AgYTe2 (101) [P-42_1m]/BAsO4 (100) [I-4] interface, lattice match 2 | r2SCAN+rVV10 with HSE06 band edges | hole barrier from the film into the substrate: 4.92 eV | electron barrier from the substrate into the film: -0.386 eV
CuPN2 (100) [I-42d]/Sb2Te3 (0001) [R-3m] interface | r2SCAN+rVV10 with HSE06 band edges | hole barrier from the film into the substrate: -1.07 eV | electron barrier from the substrate into the film: 2.00 eV
stack with a mixed oxide of uranium (75%) and strontium (25%) between amorphous SiO2 and amorphous HfO2 | r2SCAN meta-GGA (remark: a learned potential made the glass) | additional thickness: 3.75 Å | energy per cation relative to the crystalline oxide: -0.168 eV
Sb2S3 (100) [Pnma] grown on Cu3TaSe4 (110) [P-43m] | r2SCAN+rVV10 | interfacial work of separation: 0.463 J m-2 | shortest interatomic distance across the interface: 2.21 Å | interfacial dipole shift: -0.536 eV